At the DFT-HSE06 level, a neutral Sn vacancy (VSn) in cubic Sn2Pd3S2 (I2_13) (28-atom cell) (remark: doubtful: the cells may differ in a second way, such as a distortion that only some of them made, so their differences needn't come from the stated change) shows an electronic density of states near the Fermi level (within about 0.4 eV) of 0.266 states/eV per atom.
According to DFT-PBEsol, monoclinic IrV (C2/m) has an electronic density of states near the Fermi level (within about 0.4 eV) of 1.073 states/eV per atom.
At the r²SCAN+D3(BJ) level, neutral C at an interstitial site (C(i)) in trigonal ZnPtSc (P31m) (27-atom cell) shows an electronic density of states near the Fermi level (within about 0.4 eV) of 0.554 states/eV per atom.
According to DFT-r2SCAN, a Lu substitutional on Sc (LuSc) in rhombohedral Ni3IrSc2 (R-3m) (1 in 8) has an electronic density of states near the Fermi level (within about 0.4 eV) of 0.827 states/eV per atom.